MgNiF₄ [Cmmm] / PBE (remark: doubtful) / mh* (harmonic average over directions): 8.690 mₑ
C-type Lu₂Si₂O₇, (110) slab, 5.3-Å-thick slab / HSE06@PBE / ionisation energy: 7.8 eV
InGa₃Sb₂As₂ [Amm2] / PBE+D3(BJ) / highest Γ-point phonon frequency of the simulation cell: 228.6 cm^-1
Ru, (0001) thin film, approximately 13 Å thick, with Pt on the outermost Ru sites / PBEsol / ⟨dNN⟩: 2.623 Å / vertical distance between the top and bottom atoms: 10.76 Å / dNN between a substituted site and the rest of the film: 2.731 Å
Pb₂SeS [P4/mmm] / HSE06 (remark: doubtful: it includes the strain energy of another functional's geometry) / excess enthalpy over a mechanical mixture of Fm3̄m PbS and Fm3̄m PbSe: 11.68 meV/atom
Pb₃SeTe₂ [P3̄m1], (101̄0) slab, 3.9-Å-thick slab / PBE / surface energy per unit area: 0.4 J m⁻²
hübnerite (MnWO₄), (001) slab, 10.0-Å-thick slab / PBEsol / electron affinity χ: 4.4 eV
Ca4SeS3 [Pm-3m] / PBEsol / Debye temperature (elastic): 421.9 K